{"compound": "BaTiS₂", "space_group": "P2₁/m", "method": "r2SCAN", "largest atom-resolved magnetic moment [μ_B]": 1.00, "magnetisation μ0M [T]": 0.00, "unsigned degree of spin polarisation at EF [%]": 0.0, "energy of the lowest non-ferromagnetic order relative to the ferromagnetic state [meV per magnetic atom]": -358}
{"compound": "TiVCl₂F₄", "space_group": "P1", "method": "r2SCAN+U", "largest atom-resolved magnetic moment [μ_B]": 1.57, "magnetisation μ0M [T]": 0.28, "energy of the lowest non-ferromagnetic order relative to the ferromagnetic state [meV per magnetic atom]": 2}
{"compound": "ScMn₆Al₂Ge₄", "space_group": "P6/mmm", "method": "r2SCAN", "volume [Å³ per atom]": 15}
{"compound": "Ge2SeS", "space_group": "P63mc", "method": "r2SCAN+rVV10", "magnetization M [μB per atom]": 0.0}